crystal & case & method & remark & result \\
\hline
one CO2 molecule on free-standing monolayer h-BN with a ten-atom hole (two fused rings) whose 8 rim atoms each carry one H & the relaxed defect's two sides differ, and one is called the upper & transition-state theory on r²SCAN+rVV10 & not checked against measurements; rough, by a factor of ten or more; no tunnelling & per-pore rate of crossing the membrane barrier as log₁₀(r/s⁻¹), from the free gas at 25 °C and 1 bar 4.8; per-pore permeation prefactor as log₁₀(A/s⁻¹), from the free gas at 25 °C and 1 bar 5.2; per-pore rate of crossing the membrane barrier as log₁₀(r/s⁻¹), from the free gas at 400 °C and 1 bar 5.5; per-pore permeation prefactor as log₁₀(A/s⁻¹), from the free gas at 400 °C and 1 bar 5.7 \\
HCl/porous graphene (one molecule, free-standing sheet, fused two-ring C10 unit removed, 8 rim atoms with one H each) & - & transition-state theory on HSE06-D3(BJ) on r²SCAN+rVV10 geometries & not checked against measurements; rough, by a factor of ten or more; no tunnelling & per-pore rate of crossing the membrane barrier as log₁₀(r/s⁻¹), from the free gas at 25 °C and 1 bar -0.1; per-pore rate of crossing the membrane barrier as log₁₀(r/s⁻¹), from the free gas at 400 °C and 1 bar 3.2 \\
one Ne atom on free-standing monolayer h-BN with a four-atom hole (one N and its three neighbours) whose 6 rim atoms are replaced by O & - & transition-state theory on HSE06-D3(BJ) on r²SCAN+rVV10 geometries & not checked against measurements; rough, by a factor of ten or more; no tunnelling & per-pore rate of crossing the membrane barrier as log₁₀(r/s⁻¹), from the free gas at 25 °C and 1 bar 1.4; per-pore rate of crossing the membrane barrier as log₁₀(r/s⁻¹), from the free gas at 400 °C and 1 bar 4.3 \\
one He atom on free-standing monolayer h-BN with a single N vacancy & the relaxed defect's two sides differ, and one is called the upper & transition-state theory on rev-vdW-DF2 on r²SCAN+rVV10 geometries & not checked against measurements; rough, by a factor of ten or more; no tunnelling & per-pore rate of crossing the membrane barrier as log₁₀(r/s⁻¹), from the free gas at 25 °C and 1 bar -55.5; per-pore rate of crossing the membrane barrier as log₁₀(r/s⁻¹), from the free gas at 400 °C and 1 bar -20.9 \\
one Ar atom on free-standing pristine monolayer 1H-WS2 & - & transition-state theory on RPBE-D3(0) on r²SCAN+rVV10 geometries & not checked against measurements; rough, by a factor of ten or more; no tunnelling & per-pore rate of crossing the membrane barrier as log₁₀(r/s⁻¹), from the free gas at 25 °C and 1 bar -242.9; per-pore rate of crossing the membrane barrier as log₁₀(r/s⁻¹), from the free gas at 400 °C and 1 bar -104.6 \\
one Ar atom on free-standing monolayer h-BN with a six-atom hole (one ring) whose 6 rim atoms each carry one H & - & transition-state theory on HSE06-D3(BJ) on r²SCAN+rVV10 geometries & not checked against measurements; rough, by a factor of ten or more; no tunnelling & per-pore rate of crossing the membrane barrier as log₁₀(r/s⁻¹), from the free gas at 25 °C and 1 bar -24.5; per-pore rate of crossing the membrane barrier as log₁₀(r/s⁻¹), from the free gas at 400 °C and 1 bar -7.4 \\
one Xe atom on free-standing graphene with a ten-atom hole (two fused rings) whose 8 rim atoms each carry one H & - & transition-state theory on HSE06-D3(BJ) on r²SCAN+rVV10 geometries & not checked against measurements; rough, by a factor of ten or more; no tunnelling & per-pore rate of crossing the membrane barrier as log₁₀(r/s⁻¹), from the free gas at 25 °C and 1 bar -7.9; per-pore rate of crossing the membrane barrier as log₁₀(r/s⁻¹), from the free gas at 400 °C and 1 bar -0.1 \\
one H2O molecule on free-standing pristine monolayer InSe & - & transition-state theory on HSE06-D3(BJ) on r²SCAN+rVV10 geometries & not checked against measurements; bonds of the sheet break open; rough, by a factor of ten or more; no tunnelling & per-pore rate of crossing the membrane barrier as log₁₀(r/s⁻¹), from the free gas at 25 °C and 1 bar -24.9; per-pore rate of crossing the membrane barrier as log₁₀(r/s⁻¹), from the free gas at 400 °C and 1 bar -8.6 \\
one Ne atom on free-standing monolayer 1H-MoS2 with O in place of one S of the upper face & - & transition-state theory on r²SCAN+rVV10 & not checked against measurements; bonds of the sheet break open; new bonds form within the sheet; assumes that the spin changes freely; rough, by a factor of ten or more; no tunnelling & per-pore rate of crossing the membrane barrier as log₁₀(r/s⁻¹), from the free gas at 25 °C and 1 bar -136.7; per-pore permeation prefactor as log₁₀(A/s⁻¹), from the free gas at 25 °C and 1 bar 5.8; per-pore rate of crossing the membrane barrier as log₁₀(r/s⁻¹), from the free gas at 400 °C and 1 bar -57.0; per-pore permeation prefactor as log₁₀(A/s⁻¹), from the free gas at 400 °C and 1 bar 6.1 \\
single Ne atom interacting with a perfect free-standing graphene monolayer & - & transition-state theory on r²SCAN+rVV10 & not checked against measurements; bonds of the sheet break open; rough, by a factor of ten or more; no tunnelling & per-pore rate of crossing the membrane barrier as log₁₀(r/s⁻¹), from the free gas at 25 °C and 1 bar -258.0; per-pore permeation prefactor as log₁₀(A/s⁻¹), from the free gas at 25 °C and 1 bar 5.3; per-pore rate of crossing the membrane barrier as log₁₀(r/s⁻¹), from the free gas at 400 °C and 1 bar -111.0; per-pore permeation prefactor as log₁₀(A/s⁻¹), from the free gas at 400 °C and 1 bar 5.7 \\
one He atom on free-standing graphene with a six-atom hole (one ring) & - & transition-state theory on rev-vdW-DF2 on r²SCAN+rVV10 geometries & not checked against measurements; rough, by a factor of ten or more; no tunnelling & per-pore rate of crossing the membrane barrier as log₁₀(r/s⁻¹), from the free gas at 25 °C and 1 bar 5.1; per-pore rate of crossing the membrane barrier as log₁₀(r/s⁻¹), from the free gas at 400 °C and 1 bar 6.6 \\
one He atom on free-standing pristine monolayer 1T-HfS2 & - & transition-state theory on HSE06-D3(BJ) on r²SCAN+rVV10 geometries & not checked against measurements; bonds of the sheet break open; rough, by a factor of ten or more; no tunnelling & per-pore rate of crossing the membrane barrier as log₁₀(r/s⁻¹), from the free gas at 25 °C and 1 bar -53.1; per-pore rate of crossing the membrane barrier as log₁₀(r/s⁻¹), from the free gas at 400 °C and 1 bar -19.8 \\
unsupported defect-free monolayer hexagonal BN carrying a single fluorine atom & - & transition-state theory on RPBE-D3(0) on r²SCAN+rVV10 geometries & not checked against measurements; bonds of the sheet break open; the atom probably desorbs more easily than it passes; rough, by a factor of ten or more; no tunnelling & log_10[k(25 °C)/s⁻¹] for crossing the sheet-penetration barrier from the site where it lands -78.6; log_10[k(400 °C)/s⁻¹] for crossing the sheet-penetration barrier from the site where it lands -27.9 \\
one helium atom on suspended defect-free monolayer 1H-TaS$_2$ & - & transition-state theory on optB86b-vdW on rev-vdW-DF2 geometries & not checked against measurements; rough, by a factor of ten or more; no tunnelling & per-pore rate of crossing the membrane barrier as log₁₀(r/s⁻¹), from the free gas at 25 °C and 1 bar -48.6; per-pore rate of crossing the membrane barrier as log₁₀(r/s⁻¹), from the free gas at 400 °C and 1 bar -17.8 \\
pristine freestanding hexagonal SiO$_2$ bilayer with one O$_2$ molecule on it & - & transition-state theory on RPBE-D3(0) on r²SCAN+rVV10 geometries & not checked against measurements; rough, by a factor of ten or more; no tunnelling & per-pore rate of crossing the membrane barrier as log₁₀(r/s⁻¹), from the free gas at 25 °C and 1 bar -6.4; per-pore rate of crossing the membrane barrier as log₁₀(r/s⁻¹), from the free gas at 400 °C and 1 bar 0.0 \\
one Kr atom on free-standing pristine graphene & - & transition-state theory on r²SCAN+rVV10 & not checked against measurements; bonds of the sheet break open; rough, by a factor of ten or more; no tunnelling & per-pore rate of crossing the membrane barrier as log₁₀(r/s⁻¹), from the free gas at 25 °C and 1 bar -323.7; per-pore permeation prefactor as log₁₀(A/s⁻¹), from the free gas at 25 °C and 1 bar 5.1; per-pore rate of crossing the membrane barrier as log₁₀(r/s⁻¹), from the free gas at 400 °C and 1 bar -140.3; per-pore permeation prefactor as log₁₀(A/s⁻¹), from the free gas at 400 °C and 1 bar 5.3 \\